Computed values

Task: estimate the r²SCAN result for Nb4Al3C6 (space group P63/mmc).
Answer: shear modulus of elasticity 169 GPa and Young's modulus (Y) 412 GPa